Computed values

Crystal & Space group & System & Functional & Remark & Result \\
\hline
amorphous Ga-Zn oxide (Ga:Zn = 5:1) & - & O atom (bonded to 3 Ga; 3.53 Å from the defect) at interstitial H (charge -1; as a hydroxyl; nearest metals Ga at 2.3 Å, Zn at 2.8 Å, Ga at 3.0 Å, Ga at 3.1 Å and Ga at 3.1 Å) & HSE06 on r2SCAN geometries & such values missed their lab check; a learned potential made the glass; metals trap two of the electrons, and in HSE06 such forms are almost never as stable as charge +1 & ¹⁷O C_Q 5.34 MHz \\
bare a-InGaZnO4 & - & Ga atom (in C2H6Ga; bonded to 2 C, and to 2 O of the surface) of reacted GaMe3 (split into C2H6Ga (on O) and CH3 (on Ga)), adsorbate coverage of 0.86 per nm² & r2SCAN+rVV10 & one small patch, and a learned potential made the glass; other products may be lower & minimum bond distance r_min(Ga–C) 1.96 angstrom; longest Ga–C bond length 1.97 angstrom; shortest adsorbate–surface Ga–O distance 1.93 angstrom; maximum bond length r_max(Ga–O_surf) 1.99 angstrom; z coordinate relative to the highest non-hydrogen atom of the slab without adsorbate 0.1 angstrom \\
reaction Al(EtCp)Cl2* → Al(EtCp)Cl* + Cl* on Al/Co-terminated CoAl(110) & - & - & harmonic transition-state theory on r2SCAN+rVV10//rev-vdW-DF2 & the same calculation in rev-vdW-DF2 missed its lab check on barriers; the slab's lower magnetic state isn't used & log₁₀ of the forward rate constant kf (s⁻¹) at 200 °C 11.6; log₁₀ of the forward rate constant kf (s⁻¹) at 300 °C 11.8; log₁₀ of the forward rate constant kf (s⁻¹) at 400 °C 11.9; log10 of the reverse reaction rate per site in s⁻¹ at unit coverages and 300 °C 9.8; log10 of the reactive sticking probability at 300 °C 0.0 \\
TiN(001)/m-HfO2(010)/TiN(001) stack with 3.7 extra O atoms per nm² & - & N atom (bonded to 4 Ti at 1.98 to 2.19 Å and 1 La at 2.50 Å; bonded to the added La; in the electrode's outer plane) at La on Ti's site (0.5 Å outside the electrode's outer plane) in a stack & LAK ΔSCF on r2SCAN geometries & atoms' shifts narrowly missed their lab check; one small model of the interface & N 1s chemical shift relative to the same atom in the absence of the defect -0.55 eV \\
insertion reaction SiH2(CH3)2 + SiH2 → CH3SiH(CH3)SiH3 in the gas phase & - & - & transition-state theory with Eckart tunneling on ωB97M-V//ωB97X-D3(BJ) & this method missed its lab check on rates; in ωB97M-V at 300 °C it's limited by collisions, so only an upper bound; a lower saddle may exist; overstated, as the saddle lies below the reactants; may be far slower at low pressure & log10(k∞/cm³ molecule⁻¹ s⁻¹) at 100 °C -9.3; log10(k∞/cm³ molecule⁻¹ s⁻¹) at 200 °C -9.3; log10(k∞/cm³ molecule⁻¹ s⁻¹) at 300 °C -9.3; log10(k∞/cm³ molecule⁻¹ s⁻¹) at 400 °C -9.5 \\
cubic PtSbS & P213 & r2SCAN-relaxed structure & PBEsol + Boltzmann transport with a constant mean free path & the same calculation in r2SCAN missed its lab check; the mean Hall coefficient's sign depends on the scattering that is assumed & weak-field ordinary Hall coefficient at 295 K 3.57 ×10⁻¹⁰ m³/C \\
Pt & Fm-3m & Mo on Pt's site at the intrinsic stacking fault on (111) & DFT (r2SCAN) & not checked against measurements & E_seg at the site nearest the fault plane, negative for binding -0.060 eV \\
polar orthorhombic ZrO2 (space group Pca2_1) with 6.25% of the cations replaced by Ga and 3.12% of the anions replaced by F & - & stress-free, one Zr30Ga2O62F2 SQS, monodomain, 1 = long axis, 3 = polarization direction with fluorite as the nonpolar reference & r2SCAN+rVV10 & not checked against measurements & elastic modulus C44 78 GPa; elastic modulus C55 72 GPa; elastic modulus C66 109 GPa \\
4H-SiC & - & B-on-Si substitution next to an O-on-C substitution, 4H, charge state 0, S = 1/2, hexagonal C and quasi-cubic Si sites, approximately Cs symmetry & r2SCAN on HSE06 geometries & - & spin population summed over all B atoms 0.29 electrons; spin population summed over all C atoms 0.19 electrons; spin population summed over all O atoms 0.03 electrons; spin population summed over all Si atoms 0.49 electrons \\
cubic Mo & Im-3m & interstitial O atom & LAK + defect scattering theory & - & specific residual resistivity (dilute limit) 8.41 μΩ cm per at.% \\
gas-phase reaction MoI3 → MoI2 + I & - & - & RPBE//PBE0-D3(BJ) & not checked against measurements & reaction enthalpy ΔrH at T = 298 K 242.8 kJ/mol \\
gaseous PH(NH2)⁺ & - & singlet, cation of: amidohydridophosphorus & ωB97X-D3(BJ) & - & central atom–ligand distance d(P–H) 1.420 angstrom; phosphorus–nitrogen distance 1.597 angstrom; angle subtended at P by H and N 96 deg \\
orthorhombic Mg5Tl2 & Ibam & r²SCAN meta-GGA geometry, axes labelled b, a, c from longest to shortest & r2SCAN + spin-orbit coupling & - & specific Sharvin conductance, (111) plane 0.422 ×10¹⁵ S/m² \\
one added water molecule (whole or as two hydroxyls) in amorphous In-Ga oxide (In:Ga = 1:5) & - & at a site beside a void where it rests at charge 0 as two hydroxyls, with O bonded to Ga at 1.92 Å, Ga at 2.02 Å, and O bonded to In at 2.18 Å, In at 2.21 Å, Fermi level at the conduction band minimum, against water vapour & HISS & a learned potential made the glass; not checked against measurements, and a related check on crystals missed; without dispersion; one site in one model & charged-state formation energy (q = 0) -1.30 eV \\
uncovered TiN(100) compared with amorphous SiO2 having an OH density of 4.1 nm⁻² & - & initial uptake of MoCl5 after the inhibitor hexafluoroacetylacetone (enol) (100 Pa; a full layer wherever it stays), precursor gas at 10 Pa & transition-state theory on rev-vdW-DF2//r2SCAN+rVV10 (no better than guessing on published processes) & this method missed its lab check on sticking probabilities; first steps on ideal surfaces, not a film's selectivity; one patch of a glass that a learned potential made; the limits are for a further step that takes 1 s or no time; the slab has a lower form; this approach missed its lab check on selectivity; uptake on SiO2 may be too low; uptake on TiN(100) may be too low & lower bound on log₁₀(r_TiN(100)/r_SiO2) at 250 °C -35.3; lower bound on log₁₀(r_TiN(100)/r_SiO2) at 400 °C -27.8; lower bound on log₁₀(r_TiN(100)/r_SiO2) at 550 °C -23.1; upper limit of lg(R_TiN(100)/R_SiO2) at T = 250 °C -13.2; upper limit of lg(R_TiN(100)/R_SiO2) at T = 400 °C -10.7; upper limit of lg(R_TiN(100)/R_SiO2) at T = 550 °C -9.0 \\
initially unpassivated, dimerized germanium (100) in the buckled p(2×2) structure, after adsorbing 12.5 nitrogen atoms per nm² & - & surface unit cell of 1.28 nm² & r2SCAN+rVV10 & a rebuilt layer, which a real surface needn't reach & number of broken back bonds per cell 28 \\